DFT results

Q: What does HSE06 give for Mn5Sn2Si (Cmmm)?
A: The net magnetization is 1.63 μ_B/atom.

Q: What does HSE12s give for Na2KAsO4 (I-42m, tetragonal)?
A: The theoretical Eg is 5.75 eV.

Q: What does PBEsol give for NbCsRb2O4 (I-42m, tetragonal) (sheared by +1.5% between the [001] and [100] axes)?
A: The conduction-band effective mass is 0.52 m_e.

Task: estimate the HSE06 result for Mg4CaBaP4 (Cmme, orthorhombic).
Answer: theoretical Eg 1.22 eV

Q: What does PBEsol give for MgZr2N (Cmcm, orthorhombic) (remark: without LO-TO splitting)?
A: The highest Γ-point phonon frequency is 537 cm-1.

Q: What does r2SCAN give for Hg3Mg2S4Se (Imm2, orthorhombic)?
A: The conduction-band effective mass is 0.13 m_e.

Task: estimate the r2SCAN result for SnZn2GeP4 (P1, triclinic).
Answer: enthalpy of formation -0.27 eV atom⁻¹

Q: What does PBEsol give for Al3Ir7 (C2/m, monoclinic) (-1% (010) biaxial strain)?
A: The cell volume per atom is 13.7 Å³/atom.

Task: estimate the PBEsol result for Ti2ZrN (Cmmm, orthorhombic).
Answer: theoretical Eg 0.00 eV

Q: What does HSE06 give for Al5InAs3P3 (P3m1, trigonal) (pressurized to 6 GPa)?
A: The volume change is -6.391 %.

Q: What does HSE06+D3(BJ) give for C14H14N4O4 (P-1, triclinic) (-1.5% (001) biaxial strain)?
A: The theoretical minimum vertical band gap is 3.221 eV.

Q: What does TM give for VAlMg2O6 (R3, rhombohedral) (remark: doubtful)?
A: The conduction-band effective mass is 2.10 m_e.

Q: What does PBEsol give for Ge2Si7C3 (Cm, monoclinic)?
A: The enthalpy of formation is 0.26 eV atom⁻¹.

Task: estimate the HSE06 result for AgAlO2 (silver aluminate) (Pna21, orthorhombic) (+0.5% (001) biaxial strain).
Answer: strong optical absorption onset E_onset at 10 μm⁻¹ 5.004 eV, reflectance R at λ = 589 nm 9.327 %, refractive index at 589 nm 1.879, k (589 nm) 0.000, refractive index at 193 nm 2.098 and k (193 nm) 0.487

Task: estimate the PET-OMat-S (machine-learned potential) result for CuNa2SbS4 (Amm2, orthorhombic).
Answer: cell volume per atom 25.9 Å³/atom

Q: What does PBEsol give for GaZr6P2 (P-62m, hexagonal)?
A: The enthalpy of formation is -0.92 eV atom⁻¹.